{"formula": "Al₃PAs₂", "sg": "I-4m2", "case": "+1.5% uniaxial strain along [100]", "xc": "DFT-LDA", "strain-induced change in total energy [meV per atom]": 1.667, "uniaxial stress σ (positive in tension) [GPa]": 1.673}
{"formula": "Ga2NP", "sg": "P3m1", "case": "-1.2% biaxial strain in the (0001) plane", "xc": "PET-OMAD-S (machine-learned potential)", "strain-induced change in total energy [meV per atom]": 2.836, "direction-averaged in-plane stress σ_ip (positive for tension) [GPa]": -2.486}
{"formula": "ordered WS₁.₅Se₀.₅", "sg": "P3m1", "case": "+0.5% biaxial strain in the (0001) plane", "xc": "PET-OMAD-S+D3(BJ) (machine-learned potential)", "strain-induced change in total energy [meV per atom]": 0.814, "direction-averaged in-plane stress σ_ip (positive for tension) [GPa]": 1.510}
{"formula": "Pt₄SSe₄Te₃", "sg": "Pm", "case": "+1.2% shear strain between [010] and [001]", "xc": "r2SCAN+D3(BJ)", "strain-induced change in total energy [meV per atom]": 0.308, "tangential stress [GPa]": 0.364}
{"formula": "NaGe3P3", "sg": "Pmc21", "case": "-1% biaxial strain in the (001) plane", "xc": "GGA-PBE", "strain-induced change in total energy [meV per atom]": 1.102, "direction-averaged in-plane stress σ_ip (positive for tension) [GPa]": -0.731}
{"formula": "KNO3", "sg": "R3m", "case": "+2% uniaxial strain along [1-100]", "xc": "DFT-LDA", "remark": "doubtful: it relaxed to a cell whose proportions differ from the given one's by over 8%", "strain-induced change in total energy [meV per atom]": 0.622, "uniaxial stress σ (positive in tension) [GPa]": 0.812}
{"formula": "24R-SiC", "sg": "R3m", "case": "+3% shear strain between [1-100] and [0001]", "xc": "Tersoff (force field)", "strain-induced change in total energy [meV per atom]": 5.417, "tangential stress [GPa]": 5.726}
{"formula": "sinoite (disilicon dinitride oxide)", "case": "-1.2% biaxial strain in the (001) plane", "xc": "GGA-PBEsol", "strain-induced change in total energy [meV per atom]": 3.647, "direction-averaged in-plane stress σ_ip (positive for tension) [GPa]": -3.660}
{"formula": "VSeTe", "case": "sheet, +3% uniaxial strain along a shortest lattice vector, other dimensions held", "xc": "PET-OMat-S+D3(BJ) (machine-learned potential)", "strain-induced change in total energy [meV per atom]": 5.495, "uniaxial stress (tension positive) [N/m]": 1.741}
{"formula": "W2MoSi6", "sg": "C222", "case": "+2.4% uniaxial strain along [100]", "xc": "PET-OMAD-S (machine-learned potential)", "strain-induced change in total energy [meV per atom]": 7.729, "uniaxial stress σ (positive in tension) [GPa]": 7.588}
{"formula": "ordered Zr₀.₅Ti₀.₅O₂", "sg": "Cmmm", "case": "+0.75% uniaxial strain along [001]", "xc": "GGA-PBE", "strain-induced change in total energy [meV per atom]": 0.652, "uniaxial stress σ (positive in tension) [GPa]": 2.456}
{"formula": "W₂Mo₂S₅Se₃", "case": "2D sheet, +3.6% uniaxial strain in its plane, at right angles to a shortest lattice vector", "xc": "Stillinger-Weber (force field)", "strain-induced change in total energy [meV per atom]": 12.36, "uniaxial stress (tension positive) [N/m]": 3.671}
{"formula": "ordered Zr₀.₅Ti₀.₅Se₂", "case": "2D sheet, +2% biaxial strain in its plane", "xc": "GGA-PBEsol", "remark": "doubtful", "strain-induced change in total energy [meV per atom]": 6.449}
{"formula": "Hf₂ZrTiN₄Br₄", "case": "2D sheet, +2.25% biaxial strain in its plane", "xc": "r²SCAN", "strain-induced change in total energy [meV per atom]": 13.57, "mean in-plane stress (σ_xx + σ_yy)/2 (negative in compression) [N/m]": 4.015}
{"formula": "CuZrWO₆", "sg": "P4₂nm", "case": "+1% biaxial strain in the (110) plane", "xc": "GGA-PBEsol", "remark": "doubtful", "strain-induced change in total energy [meV per atom]": 2.403}
{"formula": "GaAl₂N₃", "sg": "P3m1", "case": "+1.5% shear strain between [11-20] and [1-100]", "xc": "r²SCAN", "strain-induced change in total energy [meV per atom]": 1.099, "tangential stress [GPa]": 2.140}